Simulation summary

[HSE06 on r²SCAN geometries] non-crystalline InGaZnO4 formed by cooling at 3 kelvin per picosecond, O atom (bonded to 2 In and 1 Ga; to 1 In and 1 Ga without the defect; 3.40 Å from the defect) at an O vacancy holding one H (charge -1; as H on metal; the missing O was bonded to 2 In, 1 Ga and 1 Zn; nearest metals Zn at 1.7 Å, Ga at 1.7 Å, In at 2.0 Å, In at 2.3 Å and Zn at 3.2 Å) (remark: such values missed their lab check; a learned potential made the glass; it may ionize in a larger cell; metals trap two of the electrons, and in HSE06 such forms are almost never as stable as charge +1): ¹⁷O quadrupolar coupling constant C_Q = 4.81 MHz
[HSE06 on r²SCAN geometries] amorphous form of Ga2O3, O atom (bonded to 3 Ga; 3.89 Å from the defect) at an O vacancy holding two H (charge +2; as one H on metal and a hydroxyl; the missing O was bonded to 3 Ga; nearest metals Ga at 1.8 Å, Ga at 1.8 Å, Ga at 2.6 Å, Ga at 3.1 Å and Ga at 3.5 Å) (remark: such values missed their lab check; a learned potential made the glass): ¹⁷O quadrupolar coupling constant C_Q = 4.42 MHz
[r²SCAN with semicore states] amorphous In-Ga-Zn-O (In:Ga:Zn = 4:2:3), O atom (bonded to 2 In and 2 Zn at 1.91 to 2.16 Å), pristine, quenched model 4 (remark: such values missed their lab check; a learned potential made the glass): ¹⁷O quadrupolar coupling constant C_Q = -1.65 MHz
[DFT (r2SCAN)] amorphous In-Ga-Zn-O (In:Ga:Zn = 3:2:1), O atom (bonded to 2 In and 1 Ga at 1.78 to 2.30 Å), pristine, quenched model 2 (remark: such values missed their lab check; a learned potential made the glass): ¹⁷O quadrupolar coupling constant C_Q = 4.82 MHz, EFG asymmetry parameter η = 0.47